Calculated properties

diamond-cubic Ge (Fd-3m), In on Ge's site next to P on Ge's site, at the measured lattice, charge 0, atom: Ge with 1 P at 2.39 Å and 3 Ge at 2.45 to 2.47 Å, 2.4 Å from the defect by r2SCAN → Bader charge of Ge (ground state) 0.17 e, change in the Bader charge of Ge (from the perfect crystal) 0.17 e